With SCAN+rVV10, we obtain for triclinic Cs2CdGeSO3 (P1) (remark: doubtful: it includes the strain energy of another functional's geometry) an energy of mixing from Cs2CdGeO4 and Cs2CdGeS4 in the I-4 structure of 9.502 meV/atom.